Computed values

Formula & Space group & System & Method & Remark & Result \\
\hline
(111) Fe3Ge surface & Pm-3m & 6.3 Å slab & r²SCAN & doubtful: it includes the strain energy of another functional's geometry & surface formation energy 1.8 J m⁻² \\
Ta3Nb2C5 & C2/m & neutral Ta_Nb center, pure-element reservoirs, 30-atom supercell & r²SCAN & doubtful: it includes the strain energy of another functional's geometry & defect formation energy 0.0 eV \\
FeCu3 & P4/mmm & - & GGA-PBE & - & K0 143 GPa \\
GeSiN2O & P1 & neutral Vac_N center (next to 2 Ge and 1 Si), cell size N_atoms = 30 & PBE0@PBE & - & computed occupied-unoccupied gap 2.048 eV; cell spin magnetic moment 1 μ_B; largest on-site spin moment 0.179 μ_B \\
(010) TiGeSi surface & Imm2 & 8.7 Å slab & MACE-MPA-0 (machine-learned potential) & doubtful & surface formation energy 1.6 J m⁻² \\
(110) CrFeCoZn surface & F-43m & 6.1 Å slab & GGA-PBEsol & - & spin polarization around the Fermi energy 5.22 % \\
Ni2Ge & P63/mmc & (10-10) surface, 13.8 Å film & LDA & - & electronic density of states near the Fermi level (within about 0.2 eV) 0.672 states/eV per atom \\
BP (boron phosphide) & - & thin film exposing the (110) face, thickness t ≈ 8 Å & r²SCAN & - & computed band-gap energy 0.7 eV \\